Compound  System  Method  Remark  log10(rate on TiSi<sub>2</sub>(001) / rate on SiOCH) at 250 °C  log10(rate on TiSi<sub>2</sub>(001) / rate on SiOCH) at 350 °C
bare C54-TiSi2(001) versus methylated amorphous SiO2 (a model of SiOCH), with 2.8 Si-CH3 and 1.4 OH per nm²  initial uptake of tricarbonyl(trimethylenemethane)ruthenium after the inhibitor bis(dimethylamino)dimethylsilane (100 Pa; a full layer wherever it stays), precursor at 10 Pa  transition-state theory on rev-vdW-DF2//r²SCAN+rVV10 (no better than guessing on published processes)  this method missed its lab check on sticking probabilities; first steps on ideal surfaces, not a film's selectivity; one patch of a glass that a learned potential made; the slab has a lower form; the slab may have a lower form; this approach missed its lab check on selectivity; uptake on SiOCH may be too high; uptake on TiSi2(001) may be too high  19.1  16.7